Simulation summary

the Σ43 (761)[-111] symmetric tilt grain boundary in bcc Ta was studied in DFT (r2SCAN) (remark: not checked against measurements; may depend on the cell's size), where its work of separation into two free surfaces equals 4.45 J m-2.
Sc on Si's site in diamond cubic Si (Fd-3m) (charge 0, spin 1/2, about Cs symmetry, nucleus: Si with 4 Si at 2.35 to 2.36 Å, 5.56 Å from the atom with the most spin, mean of 3 alike) was studied in r2SCAN on HSE06 geometries (remark: sensitive to the k-mesh; the isotropic part lacks core polarization), where its ²⁹Si isotropic hyperfine coupling constant equals -15.9 MHz and its ²⁹Si dipolar hyperfine coupling T (A∥ = a_iso + 2T) equals -2.89 MHz.
Within DFT (r2SCAN), the Cl–F complex (Cl(C)–F(i)) in 4H-SiC (#186) (4H polytype, 0 charge state, C site with 4 Si neighbors at 1.88–1.90 Å) (remark: such values missed their lab check; the frozen core may make Si's shifts 10 to 20% too large) is found to have an initial-state Si 2p core-level shift ΔE_B with respect to the perfect crystal for the atom at 1.8 Å from the defect centre of 1.13 eV, an initial-state Si 2p core-level shift ΔE_B with respect to the perfect crystal for the atom at 2.2 Å from the defect centre of 0.90 eV, an initial-state Si 2p core-level shift ΔE_B with respect to the perfect crystal for the atom at 2.6 Å from the defect centre of -0.63 eV, an initial-state Si 2p ΔBE referenced to the defect-free host (1 atom, distance to defect center 2.9 Å, algebraic minimum over 2 nonequivalent sites at that distance) of 0.17 eV, an initial-state Si 2p core-level shift (CLS, binding-energy scale) from pristine bulk for one atom in the shell 2.9 Å from the defect center, higher in value of the shell's 2 site classes of 0.30 eV and an initial-state Si 2p ΔBE referenced to the defect-free host (1 atom, distance to defect center 3.1 Å, algebraic minimum over 2 nonequivalent sites at that distance) of 0.04 eV.
Si incorporated on the Hf sublattice in monoclinic HfO2 (neutral, Si relaxed off-center) was studied in hybrid DFT (HSE06), where its d(Si–O) for the 4th closest O atom among the neighbours of Si and of its initial site equals 1.72 Å, its longitudinal spring constant between silicon and its 4th nearest oxygen atom among the neighbors of its relaxed and initial positions equals 11.4 eV/Å², its d(Si–O) for the 5th closest O atom among the neighbours of Si and of its initial site equals 2.70 Å, its longitudinal spring constant between silicon and its 5th nearest oxygen atom among the neighbors of its relaxed and initial positions equals -3.1 eV/Å², its d(Si–O) for the 6th closest O atom among the neighbours of Si and of its initial site equals 2.82 Å and its longitudinal spring constant between silicon and its 6th nearest oxygen atom among the neighbors of its relaxed and initial positions equals -2.8 eV/Å².
the Σ9 (771)/(-5-57)[1-10] asymmetric tilt grain boundary in diamond-cubic Ge was studied in hybrid DFT (HSE06) (remark: not checked against measurements; a lower structure may exist; may not be converged), where its work of separation into two free surfaces equals 1.94 J m-2.
Within optB86b-vdW on r2SCAN geometries, Al on O's site in IrO2 (P42/mnm) (rich limits set by the pure elements or spontaneous vacancies, ignoring other compounds) (remark: not checked against measurements) is found to have an Al impurity formation energy in the Ir-rich limit, referenced to bulk Al of 0.93 eV and an Al impurity formation energy in the O-rich limit, referenced to bulk Al of 2.35 eV.
Within hybrid DFT (HSE06), the B–vacancy complex (B(Ga)–V(Ga)) in wurtzite GaN (#186) (spin-polarized, total moment 2 μB at charge state +1 and 3 μB at charge state 0) (remark: the same atoms are lower as another defect; may be a broken-symmetry spin state; the spin is unsure; such energies were too low in their lab check) is found to have a vertical emission energy for recombination of a conduction band electron with the defect in charge state +1 of 2.06 eV, a vertical photoionization energy for electron emission from charge state 0 of 2.98 eV, a photon energy of vertical emission on hole capture at charge 0, if radiative of 0.24 eV and a vertical photoionization energy for hole emission from charge state +1 of 1.15 eV.
Within harmonic transition-state theory on rev-vdW-DF2, the reaction Co(CH3CH(CH2)CH3)Cl* + H* → CoCl* + CH3CH(CH3)CH3* on Al/Co-terminated CoAl(110) (remark: this method missed its lab check on barriers; the program warned about an electronic state) is found to have a log10 k_fwd (s⁻¹ per site, unit coverages) at 200 °C of 3.5, a log10 k_fwd (s⁻¹ per site, unit coverages) at 300 °C of 5.4, a log10 k_fwd (s⁻¹ per site, unit coverages) at 400 °C of 6.7 and a log10 k_b (s⁻¹ per site, unit coverages) at 300 °C of 3.1.